DFT results

Task: estimate the GGA-PBE result for calcite-type GaBO3 in R-3c (-1.5% biaxial strain in the (0001) plane).
Answer: direction-averaged in-plane stress σip (positive for tension) -7.347 GPa

Q: What does GGA-PBEsol give for rhombohedral Al1 Ga1 In2 O6 in No. 146 (+2.4% biaxial strain in the (0001) plane)?
A: The direction-averaged in-plane stress σip (positive for tension) is 9.052 GPa.

Q: What does rVV10 give for hexagonal GeSb4Te7 (+2% biaxial strain in the (0001) plane, other dimensions held)?
A: The direction-averaged in-plane stress σip (positive for tension) is 1.712 GPa.

Task: estimate the WC result for KCdSb in P4/nmm (+2% biaxial strain in the (001) plane).
Answer: direction-averaged in-plane stress σip (positive for tension) 1.054 GPa

Q: What does r²SCAN give for trigonal Cu2 In1 O4 Sc1 in No. 164 (+3% biaxial strain in the (0001) plane, other dimensions held)?
A: The direction-averaged in-plane stress σip (positive for tension) is 7.415 GPa.

Q: What does GGA-PBEsol give for tetragonal As4 C1 Zr4 in No. 139 (-2.4% biaxial strain in the (001) plane)?
A: The direction-averaged in-plane stress σip (positive for tension) is -2.671 GPa.

Task: estimate the GGA-PBE result for monoclinic Ge1 N2 O1 Si1 in No. 8 (+3% biaxial strain in the (001) plane, other dimensions held).
Answer: direction-averaged in-plane stress σip (positive for tension) 8.793 GPa

Q: What does GGA-PBE give for tetragonal Ga1 In2 Sb3 in No. 119 (+3% biaxial strain in the (001) plane)?
A: The direction-averaged in-plane stress σip (positive for tension) is 1.569 GPa.